Calculated properties

PBEsol+DMFT run on orthorhombic NbPTi2 (space group #63) finished: largest lasting moment of a d shell in the paramagnet = 0.132 μB, largest instantaneous moment of a d shell = 1.731 μB, mass enhancement of the quasiparticles = 1.162
WC run on orthorhombic NbO4V (space group #60), (010) surface plane, 17.2 Å film (remark: doubtful: it includes the strain energy of another functional's geometry) finished: surface energy = 1.8 J/m²
SevenNet-0 (machine-learned potential) run on Y3InO (space group Pm-3m), Sn substituting for In, 1 in 8 finished: substitution energy = -0.5 eV
DFT (r2SCAN) run on tetragonal AuCuIn4 (space group #123) finished: volume = 22 Å³ per atom